{"compound": "low-density a-InGaZnO4 model with ρ = 4.75 g·cm⁻³", "system": "H atom (neighbours In at 1.83 Å (which has 4 O), In at 2.16 Å (4 O), In at 2.21 Å (5 O); nearest O at 2.55 and 2.81 Å) at an O vacancy holding one H (charge +1; as H on metal; the missing O was bonded to 3 In; nearest metals In at 1.9 Å, In at 2.1 Å, In at 2.1 Å, Zn at 3.2 Å and Zn at 3.4 Å)", "method": "DFT (r2SCAN)", "remark": "such values missed their lab check, which had only other elements; a learned potential made the glass", "²H QCC (C_Q) [MHz]": 0.046, "EFG tensor asymmetry": 0.65}
{"compound": "amorphous phase of In-Ga-Zn-O with 1:1:2 cation stoichiometry", "system": "H atom (of a hydroxyl; nearest O at 0.986 and 2.01 Å; its O has Zn at 1.97 Å (which has 4 O), Zn at 2.05 Å (4 O), In at 2.31 Å (5 O)) at interstitial H (charge -1; as a hydroxyl; nearest metals Zn at 2.4 Å, Zn at 2.4 Å, Zn at 2.5 Å, Ga at 2.8 Å and In at 3.0 Å)", "method": "HSE06 on r2SCAN geometries", "remark": "such values missed their lab check, which had only other elements; a learned potential made the glass; it may ionize in a larger cell; metals trap two of the electrons, and in HSE06 such forms are almost never as stable as charge +1", "²H QCC (C_Q) [MHz]": 0.240, "EFG tensor asymmetry": 0.03}